Computed values

- bare Pt(111), ordered monolayer of the alkyne C6H10 (R-C≡CH → RCC* + ½ H2, R = butyl), 4.28 molecules per nm², 2 per cell: rev-vdW-DF2 (remark: includes a rearrangement of the surface) number of gauche defects in the chains 0 per cell, average number of bonds anchoring the adsorbate to the surface 4.5 per molecule, bond length ⟨r(C_mol–Pt_surf)⟩ 2.08 Å